With LAK on r2SCAN geometries, we obtain for a Ga atom (bonded to 4 O; 3.27 Å from the defect) at an O vacancy holding one H (charge +1; as H on metal; the missing O was bonded to 3 Ga; nearest metals Ga at 2.0 Å, Ga at 2.0 Å, Ga at 2.2 Å, Ga at 3.1 Å and Ga at 3.3 Å) in amorphous Ga2O3 (remark: such values missed their lab check; a learned potential made the glass) a ⁷¹Ga NMR quadrupolar coupling parameter C_Q of 16.7 MHz. With LAK on r2SCAN geometries, we obtain for Ta_Ga-substituted α-Ga2O3 (R-3c) at an Ta fraction of 1.56% on the Ga site, 6.5×10²⁰ cm⁻³ (dopants neutral and periodically arranged, cell fixed at undoped r2SCAN, Wyckoff site symmetry 1, no SOC) (remark: not checked against measurements; another form is close in energy, and other methods may prefer it) a Fermi level relative to the conduction band minimum of the undoped host at the same electron concentration with a jellium background of 0.865 eV. Calculations on the reaction Zn-O + H2O → Zn-OH + H-O of one molecule with one Zn-O bond in a-ZnSnO3 (attack at the Zn of one ZnO4 unit, on a typical 1.99 Å bond whose leaving O is shared by 4 Zn at 90°, 109° and 113° to it) with rev-vdW-DF2 on r2SCAN+rVV10 geometries (remark: not checked against measurements; a learned potential made the glass; other bonds change too; the search is unsure in glasses with a metal; the energy may include a settling of the glass) yield a reactant complex energy with respect to the isolated molecule and the empty glass of -0.05 eV. With harmonic transition-state theory on r2SCAN+rVV10//rev-vdW-DF2, we obtain for the dissociation of adsorbed CH2 into adsorbed CH and H on the Si/Ti-terminated Ti5Si3(0001) surface (remark: the same calculation in rev-vdW-DF2 missed its lab check on barriers; run without spin, with rev-vdW-DF2's change with spin added; the program warned about an electronic state) a log10 of the forward rate constant in s⁻¹ at 200 °C of 7.8, a log10 of the forward rate constant in s⁻¹ at 300 °C of 8.6, a log10 of the forward rate constant in s⁻¹ at 400 °C of 9.2 and a log10(k_rev/s⁻¹) at 300 °C, per site at unit coverages of -1.4.